[r²SCAN+rVV10] monolayer NbOCl₂ (NbOI₂ type), biaxial strain ε = +2%, relaxation started from a polar configuration (remark: not checked against measurements): shortest Nb–O bond length for 6-coordinate Nb = 1.79 Å, longest Nb-O distance for 6-coordinate Nb = 2.15 Å, shortest Nb–Cl bond length for 6-coordinate Nb = 2.45 Å, longest Nb-Cl distance for 6-coordinate Nb = 2.54 Å